1. interstitial H near the interface of nitrided SiO2 on the polar faces of 4H-SiC, 0.2 Å into the amorphous SiO2 from interface 2, the C face, (000-1), of 4H-SiC against nitrided SiO2, bonded to 1 N at charge +1, bonded to 1 C at charge -1: r2SCAN meta-GGA (remark: one site in one model; shallow levels aren't counted; includes a wider rearrangement of the stack; its rebonding leaves an atom further out short of a bond) stable charge with the Fermi level at the VBM of 4H-SiC 1 e, stable charge with the Fermi level at the CBM of 4H-SiC -1 e